1. Mg-Ag-Zn compound MgAgZn2 (space group I-4m2): DFT (PBEsol) volume 15.8 Å³ per atom
2. MoCo3Al2 (space group P4/mmm), (110) surface, 7.7 Å film: HSE06 hybrid DFT (remark: doubtful: it includes the strain energy of another functional's geometry) surface energy 2.81 J/m²
3. CClO2Pb (space group C2/m), B on the C site, 1 in every 8 substituted: optB86b-vdW net spin moment of the cell 1 μB, largest spin moment on one atom 0.157 μB
4. Mg3CuO4 (magnesium copper oxide) (space group Pm-3m): PBEsol+D3 (remark: doubtful: it includes the strain energy of another functional's geometry) formation energy -2.27 eV per atom
5. Ba3SiCl2 (space group Immm), (100) surface, 11.7 Å film: DFT (PBEsol) surface energy 0.56 J/m²
6. As2BGa2Sb (space group Imm2), (100)-oriented surface, 7.8 Å slab: DFT (PBEsol) ionization potential 5.05 eV
7. Ta2AlO6 (tantalum aluminum oxide) (space group P42/mnm), (100)-oriented surface, 4.6 Å slab: r2SCAN+rVV10 surface energy 1.60 J/m²
8. In2STe2 (space group Imm2): r2SCAN meta-GGA formation energy -0.53 eV per atom
9. ScZrS (scandium zirconium sulfide) (space group P4/nmm), Sb on the Sc site, 1 in every 8 substituted: r2SCAN meta-GGA substitution energy 1.63 eV
10. CdNaPS4 (space group I-4), (100)-oriented surface, 9.6 Å slab: HSE06 hybrid DFT calculated band gap 3.67 eV
11. Pd-Ag-Sn compound Pd3Ag2Sn (space group P2/m): PET-OMat-S (machine-learned potential) (remark: without LO-TO splitting) highest zone-center phonon frequency 189 cm⁻¹
12. La4GaSn3 (space group Pmm2): HISS density of states within about 0.4 eV of the Fermi level 0.637 states/eV per atom
13. RhPt2ZnO6 (rhodium platinum zinc oxide) (space group Cmmm), Pd on the Pt site, 1 in every 6 substituted: r2SCAN meta-GGA substitution energy 0.24 eV
14. Mo-Rh-Pt compound Mo2RhPt (space group P4/mmm), neutral Pt antisite on the Rh site, relative to the pure elements, supercell of 32 atoms: rev-vdW-DF2 (remark: doubtful: it includes the strain energy of another functional's geometry) formation energy -0.08 eV
15. Cs2AgVS4 (space group Fddd), (010) surface, 10.5 Å film: HISS electron affinity 3.23 eV
16. Y-Pd-Au-Al compound Y2PdAuAl4 (space group Amm2), neutral Y antisite on the Pd site, relative to the pure elements, supercell of 32 atoms: MS-PBEl (remark: doubtful: it includes the strain energy of another functional's geometry) formation energy 4.58 eV
17. CdS2Te2Zn3 (space group Pm), neutral Zn antisite on the S site (next to 1 Cd and 3 Zn), relative to the pure elements, supercell of 32 atoms: r2SCAN+SOC formation energy 4.06 eV
18. Mg4S7SeZn4 (space group Pm), neutral vacancy on the Zn sublattice (site 4 of 4), 32 atoms per supercell: r2SCAN+D4 net spin moment of the cell 2 μB, largest spin moment on one atom 0.487 μB
19. L12 Pd3V, (111)-oriented surface, 4.4 Å slab: BEEF-vdW density of states within about 0.2 eV of the Fermi level 1.154 states/eV per atom, spin polarisation near the Fermi level 45.75 %, largest spin moment on one atom 1.746 μB
20. Au-Ag compound Au8Ag (space group I4/mmm): EAM (force field) bulk modulus 160 GPa
21. Br3Ca2Cl (space group Pm), Cu on the Ca site (next to 5 Br and 1 Cl), 1 in every 8 substituted: DFT (PBEsol) substitution energy 6.03 eV
22. CN4Nb2Ti3 (space group I4mm), neutral vacancy on the C sublattice, 50 atoms per supercell: r2SCAN+SOC density of states within about 0.4 eV of the Fermi level 0.412 states/eV per atom
23. Zr-Fe-In compound Zr2FeIn (space group P4/mmm), (110)-oriented surface, 4.4 Å slab: DFT-LDA work function 3.77 eV
24. AsBaCaF, (101) thin film, roughly 8 angstroms thick, using the ordered phase's crystallographic axes, outermost calcium atoms replaced by lead: EV93 electron affinity 2.33 eV
25. AsGa6N2P3 (space group P3m1), neutral vacancy on the P sublattice (site 1 of 3), relative to the pure elements, supercell of 36 atoms: PBEsol+D3(BJ) (remark: doubtful: it includes the strain energy of another functional's geometry) formation energy 3.01 eV
26. IrNi3CuAl5 (space group P4mm), (110) surface, 8.2 Å film: r2SCAN+rVV10 density of states within about 0.2 eV of the Fermi level 0.441 states/eV per atom
27. Ca2IrInN (space group P4/mmm), O substituting for N, 1 in 6: MS-B86bl density of states within about 0.4 eV of the Fermi level 0.420 states/eV per atom
28. GaAl5N6 (gallium aluminum nitride) (space group P3m1), neutral vacancy on the Al sublattice (site 1 of 5), 48 atoms per supercell: DFT (PBEsol) (remark: doubtful: the moment doesn't fit the electron count, so bands are partly filled on this k-mesh) net spin moment of the cell 1.874 μB, largest spin moment on one atom 0.358 μB
29. Pb2O3, (001) film, about 9 Å thick, with Sn for the outermost Pb: DFT (PBEsol) electron affinity 4.66 eV
30. NpI3 (neptunium iodide) (space group P63/m), (0001)-oriented surface, 9.1 Å slab: HSE06 hybrid DFT (remark: not the ground state) net magnetic moment 1.00 μB per atom
31. Fe-Al compound FeAl (space group Imma), (001)-oriented surface, 16.3 Å slab: DFT (PBEsol) work function 4.44 eV
32. ScHfRhZn (space group P4mm), Li substituting for Zn, 1 in 8: HSE06 hybrid DFT (remark: doubtful: the cells may differ in a second way, such as a distortion that only some of them made, so their differences needn't come from the stated change) substitution energy 0.86 eV